When Al2Ni [C2/c] is calculated with MEAM (force field), the mixing enthalpy (reference states: Al and Ni, both in space group Fm-3m) is -371.8 meV/atom.